Computed values

[PBE+U] CsRb2MnF5 [P4/mbm]: heat of formation = -2.86 eV/atom
[DFT-PBE] lithium iron(III) oxide [P6_3mc], +1.5% biaxial (0001) strain at constant perpendicular cell length (remark: not the ground state): computed VBM–CBM gap = 0.00 eV
[TPSS] TaNbV2O10 [Amm2] (remark: doubtful): conduction-band effective mass = 1.16 mₑ
[rev-vdW-DF2] iron oxychloride [P2/c], under uniaxial strain of +0.5% in the [100] direction: net magnetic moment μ = 0.00 Bohr magnetons per atom
[DFT-PBEsol] WIr3O8 [R-3], +2.4% biaxial (0001) strain at constant perpendicular cell length: average nearest-neighbor distance = 2.019 angstrom, minimum first-shell coordination distance d_min of W = 2.002 angstrom, longest center-to-vertex distance in the W coordination polyhedron = 2.002 angstrom
[HSEsol] GaAl2B3P6 [P3m1]: computed minimum vertical band gap = 1.578 eV
[DFT-PBEsol] NbMo [Cmmm]: density of states N(E) averaged over approximately E_F ± 0.2 eV = 0.624 states/eV per atom, mean magnitude of the group velocity on the Fermi surface = 7.514 10⁵ m/s
[DFT-PBE] Al3As2Sb [Imm2]: computed VBM–CBM gap = 1.12 eV
[DFT (LDA)] HfZr2O6 [P-3m1]: computed VBM–CBM gap = 3.25 eV
[SevenNet-0 (machine-learned potential)] Ba3Ti2SnO9 [Cmmm], ε_biax = +1.5% in the (010) plane: volume per atom = 13.9 Å³/atom
[SevenNet-0 (machine-learned potential)] TaVC2 [P4/mmm]: second-order elastic constant C44 = 73.76 GPa, Hill-averaged Poisson ratio = 0.354, polycrystalline longitudinal elastic wave velocity v_l = 6.726 km/s, polycrystalline transverse sound velocity = 3.195 km/s, elastic Debye temperature θ_D = 492.9 K
[DFT (LDA)] Sc2InGaO6 [R3], ε_biax = +1% in the (0001) plane (remark: doubtful): m_h* (harmonic average over directions) = 2.485 mₑ